DFT results

formula  symmetry  system  method  remark  result
clean Si(001)-2×1, with its top two layers of Ge  -  reaction AsH3(g) → AsH2* + H* (dissociative adsorption) at the two atoms of one dimer (bare Ge and bare Ge), 2.36 nm² cell  r2SCAN+rVV10  this method missed its lab check on barriers  activation barrier (from the adsorbed state) 0.79 eV; transition-state energy (relative to the separated reactants) -0.05 eV; reverse barrier 1.69 eV
amorphous TiO2 with 4.1 OH per nm²  -  MoCl5 adsorbed on a full inhibitor layer of (dimethylamino)trimethylsilane (bound by SiMe3(NMe2) + H* → SiC3H9* + C2H7N; 3.4 per nm²), 1.46 nm² cell  optB88-vdW//r2SCAN+rVV10  not checked against measurements; one patch of a glass that a learned potential made  molecular adsorption energy (negative if bound) -0.71 eV
a single Ir adatom on two layers of pseudomorphic Ir on Rh(111)  -  -  DFT-PBEsol  functionals disagree on its spin; the added element's arrangement is assumed  distance to the nearest Ir atom (at the easiest hop's saddle) 2.40 Å; height above the clean surface's outermost atom (at the easiest hop's saddle) 1.94 Å; Bader charge (at the easiest hop's saddle) -0.05 e; magnitude of its Hirshfeld spin moment (at the easiest hop's saddle) 0.00 μB
W substitution for Al at the (101)[010] symmetric tilt GB in CuAl<sub>2</sub> (θ phase)  -  A = 0.92 nm² per solute  RPBE  not checked against measurements; a lower structure of the clean boundary exists  Rice-Wang change in the work of separation per solute atom (negative if embrittling) (solute at its most stable site on either fracture surface) 0.27 eV
aqueous oxidation of the Si-H bond of Si(AsH2)(SiH3)(OH)-H (a cluster model of silicon with arsenic) by HO2⁻  -  1 M etchant, +3 explicit H2O, multi-step oxidation  LC-ωPBE-D3(BJ)/SMD//B3LYP-D4  this method missed its lab check  Gibbs energy barrier at 25 °C (largest rise from the reactants or any minimum reached first) 100.2 kJ/mol; log10 of the Eyring rate per bond in s⁻¹ (25 °C, 1 mol/L of etchant) -4.8
H-covered 4H-SiC(000-1)  -  reaction SiH2(g) + H* → SiH3* (insertion in a surface bond) at a surface C atom, surface supercell of 0.98 nm²  transition-state theory on HSE06-D3(BJ)//r2SCAN+rVV10  not checked against measurements; a structure isn't fully relaxed  log10 of the rate of crossing the barrier in s⁻¹ (from the gas at 1 Torr, per free site, 1100 °C) 2.9; log10 of the rate of crossing the barrier in s⁻¹ (from the gas at 1 Torr, per free site, 1350 °C) 3.0; log10 of the rate of crossing the barrier in s⁻¹ (from the gas at 1 Torr, per free site, 1600 °C) 3.0
cubic boron monoarsenide  No. 216  90° Shockley partial, Burgers vector 1/6⟨112⟩, line along ⟨110⟩, glide plane (111), core structure: glide set, with the single-period reconstruction, dipole array with cores 16 Å apart  DFT-r2SCAN  not checked against measurements; the cell has little or no gap, so it may not be converged  shortest B-As bond (at the As core) 2.02 Å; longest B-As bond (at the As core) 2.23 Å; As-As bond length (at the As core) 2.86 Å
amorphous 4:2:3 indium-gallium-zinc oxide  -  O atom (neighbours In at 2.08 Å (which has 5 O), In at 2.09 Å (5 O), In at 2.11 Å (4 O); 2.45 Å from the defect) at interstitial H (charge -1; as H on metal; nearest metals In at 1.8 Å, In at 2.2 Å, Zn at 2.4 Å, In at 2.5 Å and In at 3.1 Å)  LAK ΔSCF on r2SCAN geometries  not checked against measurements; a learned potential made the glass; usually not the lowest form at this charge; without the cell's charged background, about 0.2 eV higher per unit of positive charge  core-level O 1s binding-energy shift (relative to its element's mean in the defect-free film) -0.59 eV
β-trisilicon tetranitride  -  vacancy-phosphorus pair (Va<sub>N</sub>–P<sub>Si</sub>), charge -3, spin 1/2, on the N site with 3 Si at a mean 1.74 Å, about Cs symmetry, nucleus: Si with 3 N at 1.75 to 1.77 Å and 1 P at 2.16 Å, 2.16 Å from the atom with the most spin, mean of 2 alike  DFT-HSE06  its atoms moved far from the named sites  net spin on the atom (in its Voronoi cell) 0.045 electrons; net p spin on the atom (in its PAW sphere) 0.004 electrons; net d spin on the atom (in its PAW sphere) 0.008 electrons
wurtzite ZnO  P63mc  N on O's site next to a vacancy of Zn, charge 0, spin 1/2, about C1 symmetry, nucleus: Zn with 4 O at 1.93 to 2.07 Å, 2.9 Å from the atom with the most spin  DFT-HSE06  this charge is never the stable one  quadrupole coupling eQVzz/h of ⁶⁷Zn 24.3 MHz; field-gradient asymmetry η 0.28; net spin on the atom (in its Voronoi cell) 0.003 electrons; net d spin on the atom (in its PAW sphere) 0.002 electrons
AlN(0001) surface with 3/4 ML NH<sub>2</sub> and 1/4 ML NH<sub>3</sub> atop Al, after substitution of Cl for 6.0 NH<sub>2</sub> per nm²  -  removal of one surface atom as AlCl3(g), cell area 1.00 nm²  RPBE//r2SCAN+rVV10  not checked against measurements; a rebuilt layer, which a real surface needn't reach; an upper bound; the polar slab has an unscreened field  removal energy (at the easiest site found, with any ligands taken from the surface) 2.89 eV
monoclinic hafnium(IV) oxide  -  chromium replacing hafnium (Cr<sub>Hf</sub>), charge 0, spin 1, about C1 symmetry, nucleus: Cr with 6 O at 1.80 to 2.28 Å, part of the defect and with the most spin  DFT-HSE06  transition-metal guests' couplings missed their lab check; the orbital term is left out, and may be large  isotropic ⁵³Cr hyperfine coupling a 29.5 MHz; axial ⁵³Cr hyperfine coupling b (A∥ = a + 2b) -12.6 MHz